First-principles data

ZrSi$_{2}$O$_{6}$ (C222, No. 21), biaxially strained by -1.2% in the (001) plane | DFT (PBEsol) | electron effective mass: 0.62 m_e
CdZnW$_{2}$O$_{8}$ (cadmium zinc tungsten oxide) (P2, No. 3) | DFT (PBE) | electron effective mass: 1.72 m_e
ordered MoSe$_{0.25}$Te$_{1.75}$ (P3m1, No. 156), biaxially strained by +1% in the (0001) plane | rev-vdW-DF2 (remark: doubtful) | electron effective mass: 0.78 m_e
Y$_{2}$InGaO$_{6}$ (yttrium indium gallium oxide) (P$\bar{6}$m2, No. 187), +2% strain applied along the [1$\bar{1}$00] axis | DFT (PBEsol) | electron effective mass: 0.37 m_e
ordered Ga$_{0.5}$Al$_{0.5}$Sb (Cm, No. 8), +0.8% strain applied along the [001] axis | r2SCAN+rVV10 | electron effective mass: 0.12 m_e
Ag2PbO2 (C2/c), -4.5% biaxial strain in the (001) plane | DFT (r2SCAN) | electron effective mass: 0.47 m_e
Ti2Si3C5 (P3m1), on the lattice of Hf2Si3C5 | DFT (r2SCAN) (remark: doubtful) | electron effective mass: 1.53 m_e
Bi$_{2}$Te$_{2}$Se, 2D slab, isotropic in-plane strain of +1% | PBE+D3(BJ) | electron effective mass: 0.09 m_e
HfO2 (Pca21) | DFT (PBEsol) | electron effective mass: 1.83 m_e
NaLiTa2O6 (R3), +1.5% uniaxial strain along [1-100] | DFT (PBEsol) (remark: doubtful) | electron effective mass: 0.84 m_e
ScCu$_{2}$InO$_{4}$ (scandium copper indium oxide) (P2/m, No. 10) | revPBE | electron effective mass: 0.62 m_e
MgB2HfO6 (R-3) | DFT (PBEsol) | electron effective mass: 1.88 m_e